Calculated properties

Q: What does MACE-MPA-0+D3(BJ) (machine-learned potential) give for triclinic GaCl₂I in P-1?
A: The cell volume per atom is 32.8 Å³/atom.